Computed values

[PBEsol on HSE06 geometries] aluminium nitride, Li–Ga defect pair (Li_Al–Ga_Al), charge +1, spin 3/2, about Cs symmetry, nucleus: Al with 4 N at 1.87 to 1.89 Å, 3.81 Å from the atom with the most spin, mean of 2 alike (remark: the isotropic part lacks core polarization): ²⁷Al Fermi contact coupling A_iso = -6.91 MHz, axial part b of the aluminum-27 hyperfine interaction (A∥ = A_iso + 2b) = 0.42 MHz
[r2SCAN on HSE06 geometries] θ-Al2O3 in C2/m, Hf on Al's site next to interstitial H, charge +1, spin 1/2, on the Al site with 6 O at a mean 1.93 Å, about Cs symmetry, nucleus: Al with 6 O at 1.88 to 2.00 Å, 4.75 Å from the atom with the most spin (remark: this charge is never the stable one; the isotropic part lacks core polarization): ²⁷Al Fermi contact coupling A_iso = 22.7 MHz, axial part b of the aluminum-27 hyperfine interaction (A∥ = A_iso + 2b) = 1.26 MHz